Calculated properties

According to G₀W₀@r2SCAN, CsPH2 [P21/m] has a calculated excess of the least direct gap over the band gap by G0W0, before the exciton of 0.00 eV.

According to G₀W₀@r2SCAN, GaRbBr$_4$ [I4$_1$/a, #88] has a calculated excess of the least direct gap over the band gap by G0W0, before the exciton of 0.00 eV.